Simulation summary

| Formula | Space group | System | Method | Remark | Result | experiment |
|---|---|---|---|---|---|---|
| Y₃NiIn₅ | P31m, trigonal | - | HSE06 | - | density of states within about 0.4 eV of the Fermi level 0.284 states/eV per atom | - |
| (110) TiPt₂Cu surface | P4/mmm, tetragonal | film thickness 4.6 Å | LDA | - | density of states within about 0.2 eV of the Fermi level 0.431 states/eV per atom | - |
| BaLiCdGa₂ | C2, monoclinic | - | HSE06 | - | calculated band gap 0.00 eV | - |
| (101) Ta₄CoAl surface | P4/mcc, tetragonal | film thickness 7.8 Å | HISS | doubtful: it includes the strain energy of another functional's geometry | surface energy 3.00 J/m² | - |
| MoIn2SbO8 | Cmmm | neutral O vacancy (next to 1 In, 1 Mo and 1 Sb), 24-atom cell, from the pure elements | PBEsol | not the ground state | defect formation energy 3.29 eV | - |
| MgSc4ZnO8 | R3m | neutral Sc vacancy (6-fold site), 28-atom cell | DD-r²SCANH | doubtful | calculated widest gap near the Fermi level 2.912 eV | - |
| MgHfZr6 | P4/mmm | - | r2SCAN | - | density of states within about 0.4 eV of the Fermi level 1.158 states/eV per atom | - |
| MgZn2Sn5O8 | Pmm2 | - | r²SCAN+rVV10 | - | mean electron mass 0.67 electron masses | - |
| Ti₂GaC MAX phase | P6₃/mmc, hexagonal | Sn_Ga defect, sublattice concentration 1/8 | HSE06 | - | substitution energy -0.10 eV | - |
| In2Al2PSbAs2 | Cmm2 | - | r2SCAN | - | energy of formation -0.41 eV per atom | - |
| hexagonal VB₂ | - | - | rSCAN | - | density of states within about 0.4 eV of the Fermi level 0.374 states/eV per atom | - |
| rutile NiF₂ | - | O_F defect, sublattice concentration 1/16 | BEEF-vdW | - | net spin moment of the cell 1 μB; largest spin moment on one atom 1.640 μB | - |
| (010) Rb₂NaMnO₄ surface | P2₁/m, monoclinic | film thickness 5.9 Å | HSEsol | - | electron affinity 1.24 eV | - |
| Ba₂Ag₂SeTeF₂ | P4mm, tetragonal | S_Se defect, sublattice concentration 1/4 | HSE06 | - | calculated widest gap near the Fermi level 2.238 eV; calculated gap between filled and empty levels 2.238 eV | - |
| Ta₄Nb₄Cr₁₂Co₃Ni | C2/m, monoclinic | - | r2SCAN | - | net moment 0.48 μB per atom | - |
| (010) Se surface | Cmcm, orthorhombic | film thickness 7.8 Å | HSEsol | doubtful: it includes the strain energy of another functional's geometry | surface energy 0.35 J/m² | Se (P3121): mean surface energy = 0.291 J/m² (sessile drop) |
| Ca₂MgSe₃ | Immm, orthorhombic | As_Se defect (site 2 of 2), sublattice concentration 1/15 | B1WC | - | calculated widest gap near the Fermi level 1.758 eV; calculated gap between filled and empty levels 0.819 eV; net spin moment of the cell 1 μB; largest spin moment on one atom 0.292 μB | - |
| ordered PbS₀.₂₅Se₀.₂₅Te₀.₅ | R-3m, rhombohedral | neutral Te_Pb defect (next to 3 Se and 3 Te), pure-element reservoirs, 32-atom supercell | AM05 | doubtful: it includes the strain energy of another functional's geometry | defect formation energy 2.20 eV | - |
| PdPtCuAl | Fmmm, orthorhombic | - | HSE06 | - | longitudinal speed of sound in a polycrystal 4.793 km/s; transverse speed of sound in a polycrystal 2.368 km/s; elastic Debye temperature 330.6 K | - |
| ZnSi₂O₅ | Cmcm, orthorhombic | - | MACE-MPA-0+D3(BJ) (machine-learned potential) | - | volume 9.7 Å³ per atom | - |
| O3-CoO₂ | - | sheet, N = 2 layers | rVV10 | - | density of states within about 0.2 eV of the Fermi level 0.788 states/eV per atom; spin polarisation near the Fermi level -75.56 %; largest spin moment on one atom 0.713 μB | - |
| Ti₂CGe MAX phase | P6₃/mmc, hexagonal | - | r2SCAN | - | lattice constant a 3.089 Å; lattice constant c 12.90 Å | a = 3.07, c = 12.93 Å (MAX phase) |
| (11-20) KHBr₂ surface | P6₃/mmc, hexagonal | film thickness 10.2 Å | HSE06 | - | electron affinity 1.73 eV | - |
| Cu10Sn3 | P63/m | Ga substituting for Sn, 1 in 6 | HSE06 | doubtful | density of states within about 0.4 eV of the Fermi level 0.171 states/eV per atom | - |
| Al4PAsSb2 | Pmm2 | S substituting for As, 1 in 4 | AM05 | - | calculated widest gap near the Fermi level 0.532 eV; calculated gap between filled and empty levels 0.000 eV | - |
| ordered Al₀.₅Ga₀.₅B₂ | Immm, orthorhombic | - | HSE06 | doubtful: it includes the strain energy of another functional's geometry | energy of mixing from AlB2 and GaB2 in the P6/mmm structure 15.64 meV/atom | - |
| Sc4CoNi3 | P4/mmm | - | PET-OMat-S (machine-learned potential) | - | elastic constant C44 48.70 GPa; Poisson's ratio (Hill average) 0.324; longitudinal speed of sound in a polycrystal 5.463 km/s; transverse speed of sound in a polycrystal 2.788 km/s; elastic Debye temperature 371.3 K | - |
| (100) ordered Sn₀.₂₅Ge₀.₇₅ surface | C2, monoclinic | d_slab = 10.4 Å, hydrogen termination | HISS | doubtful: this k-mesh is coarse for a metal | ionization potential 4.87 eV | - |
| TaNi₇ | P-6m2, hexagonal | Cu_Ni defect (site 1 of 3), sublattice concentration 1/21 | optB88-vdW | doubtful: it includes the strain energy of another functional's geometry | substitution energy -0.02 eV | - |
| (001) NaCrF₆ surface | Fm-3m, cubic | film thickness 4.1 Å | LDA | - | electron affinity 7.37 eV | - |
| YPt2Al3 | P-3m1 | - | HSE06 | doubtful | density of states within about 0.4 eV of the Fermi level 0.302 states/eV per atom | - |
| Nb₂WSi₆ | C222, orthorhombic | - | mBEEF | - | density of states within about 0.4 eV of the Fermi level 0.283 states/eV per atom | - |